Simulation summary

compound  symmetry  theory  result
Au₃In₂Sb  C2/m  GGA-PBE  density 11.51 g/cm³; mean distance to the nearest neighbour 2.921 Å; lattice constant a 8.878 Å; lattice constant b 5.327 Å; lattice constant c 5.853 Å; β of the conventional cell 100.8 °
In3Al2Sb5  I-4m2  GGA-PBEsol  density 5.161 g/cm³; mean distance to the nearest neighbour 2.748 Å; lattice constant a 4.513 Å; lattice constant c 31.82 Å; mean distance from the Sb site to its 4 nearest neighbours 2.762 Å